1. Zr2Si on GaAs(110): r²SCAN with HSE06 band edges (remark: this method failed its lab check) barrier height Φ_Bn 0.42 eV, barrier height Φ_Bp 0.80 eV